DFT results

| compound | symmetry | case | theory | remark | result |
|---|---|---|---|---|---|
| hexagonal Zr4Al3 | P6/mmm | anti-site disordering, long-range order parameter 0.75, where 1 is ordered and 0 random, atoms at rest, averaged over directions | LDA + Kubo-Greenwood on PBEsol geometries | not checked against measurements | residual (zero-temperature) resistivity 148 μΩ cm |
| 4H-SiC:Zn (P63mc, [Zn] = 3.0×10²¹ cm⁻³, 6.25% of Si sites) | - | periodic array of neutral dopants, site beside 4 C (hexagonal), at the undoped r2SCAN lattice, site symmetry 3m, no spin-orbit coupling | HSE06 on r2SCAN geometries | not checked against measurements | theoretical band gap Eg of the undoped host 3.137 eV |